Na3As-type trirubidium arsenide(0001) [No. 194], 21.8 Å thick by WC (remark: doubtful) => electron work function 0.8 eV